Within harmonic transition-state theory on rev-vdW-DF2, the reaction Ru(Me-amd)2(CO)2* + O* → Ru(Me-amd)2(CO)* + CO2* on Ru(0001) precovered with 7.5 O per nm² (1.59 nm² cell, Me-amd: N,N'-dimethylacetamidinate) (remark: this method missed its lab check on clean surfaces' barriers; the barrier may be far too high, as the path may not begin at the reactant's lowest pose; the barrier may be too low, as DFT didn't follow the whole path; DFT didn't follow the whole path; may be too fast, as any rise to the separated fragments isn't counted) is found to have a log10 of the forward rate constant in site⁻¹ s⁻¹ at 200 °C and unit coverages of -6.7, a log10 of the forward rate constant in site⁻¹ s⁻¹ at 300 °C and unit coverages of -3.2 and a log10 of the forward rate constant in site⁻¹ s⁻¹ at 400 °C and unit coverages of -0.7.
the decomposition of adsorbed Ir(Me-amd)(CO)$_2$ into Ir(CH$_3$NC(CH$_3$)NCH$_2$)(CO)$_2$* plus H* on iridium ((111) facet) preloaded with 5.0 C$_2$H$_5$ per square nanometre (1.61 nm² cell, Me-amd: N,N'-dimethylacetamidinate) was studied in harmonic transition-state theory on r2SCAN+rVV10//rev-vdW-DF2 (remark: the same calculation in rev-vdW-DF2 missed its lab check on clean surfaces' barriers; may be too fast, as any rise to the separated fragments isn't counted), where its log10 of the forward rate coefficient in s⁻¹ at 200 °C equals 3.9, its log10 of the forward rate coefficient in s⁻¹ at 300 °C equals 5.6, its log10 of the forward rate coefficient in s⁻¹ at 400 °C equals 6.9 and its log₁₀ of the reaction probability per gas-surface collision at 300 °C, without blocking by the layer equals 0.0.
the reaction Rh(acac)(cod)* → Rh(CH3C(O)CHC(CH2)O)(cod)* + H* on Rh(111) precovered with 5.1 O per nm² (1.57 nm² cell, acac: acetylacetonate, cod: 1,5-cyclooctadiene) was studied in harmonic transition-state theory on optB88-vdW//rev-vdW-DF2 (remark: the same calculation in rev-vdW-DF2 missed its lab check on clean surfaces' barriers; may be too fast, as any rise to the separated fragments isn't counted), where its log10 of the forward rate coefficient in s⁻¹ at 200 °C equals 7.1, its log10 of the forward rate coefficient in s⁻¹ at 300 °C equals 8.1 and its log10 of the forward rate coefficient in s⁻¹ at 400 °C equals 8.8.
Within harmonic transition-state theory on optB88-vdW//rev-vdW-DF2, *CH$_3$CH(CH$_3$)OH → *CH$_3$C(CH$_3$)OH + *H on PF$_3$*-precovered Mo(110), 3.6 PF$_3$* nm⁻² (surface cell area 1.12 nm²) (remark: the same calculation in rev-vdW-DF2 missed its lab check on clean surfaces' barriers; may be too fast, as any rise to the separated fragments isn't counted) is found to have a log10 of the forward rate coefficient in s⁻¹ at 200 °C of 2.2, a log10 of the forward rate coefficient in s⁻¹ at 300 °C of 4.0 and a log10 of the forward rate coefficient in s⁻¹ at 400 °C of 5.2.